First-principles data

Compound; Symmetry; Method; Remark; net spin moment [Bohr magnetons per atom]
NaAl3P2Se2; P-4m2; r2SCANh; -; 0.00
ordered In0.5Al0.5Te; I4/mcm; DFT-r2SCAN; -; 0.00
NaMnCl3; Pnma; DFT-r2SCAN; -; 0.00
Sr3Cu2O4I2; I4/mmm; r2SCAN+rVV10; -; 0.00
Gd3Ni; Pnma; DFT-PBE; -; 0.00
Ta3In; Pm-3n; DFT-PBE; -; 0.00
Nd2MgGe2; P4/mbm; DFT-PBE; 4f moments left out; 0.00
Gd2LuSi2H4; Cmmm; DFT-r2SCAN; -; 0.00
PtGeTe3; R3m; r2SCAN+rVV10; -; 0.00
CrV4O6; C2/m; r2SCAN+U; the magnetic order is undecided; 0.00
Nb5Si3B; P63/mcm; DFT-r2SCAN; -; 0.00
Sc2CrBe3; R-3m; DFT-r2SCAN; -; 0.00
Tl2CuBeF6; C2/c; DFT-r2SCAN; -; 0.10
NiBe2; Fddd; DFT-PBE; -; 0.00
cotunnite-type SrH2; Pnma; DFT-r2SCAN; -; 0.00
Ra2CrVO6; Fm-3m; r2SCAN+U; -; 0.00
RbOsO3; R-3m; DFT-r2SCAN; -; 0.00
NaCu3Se2; R3m; DFT-HSE06; -; 0.00
CeMgF6; P42/m; DFT-r2SCAN; -; 0.00
CuMnTeO6; Pnn2; r2SCAN+U; -; 0.22
ordered Na0.5Li1.5SO4; P-3; DFT-HSE06; -; 0.00
ZrNiBC; P4/nmm; DFT-r2SCAN; -; 0.00
AuSnF8; C2/m; DFT-PBE; -; 0.00
Zr2Ir2Sn; Immm; DFT-r2SCAN; -; 0.00
K2NbHO3; I4mm; DFT-r2SCAN; -; 0.00
ScAlO3; R-3; DFT-r2SCAN; -; 0.00
NpNi2Si2; I4/mmm; DFT-PBE; -; 0.00
K3Ac2Ta3O12; R-3; DFT-HSE06; -; 0.00
CsCr2F5; C2/c; r2SCAN+U; -; 0.00
Zr2SnGeTe2; I4/mmm; DFT-r2SCAN; -; 0.00
CaMgBeN2; P4/nmm; r2SCAN+rVV10; -; 0.00
TbCoGe2; Cmcm; DFT-PBE; 4f moments left out; 0.00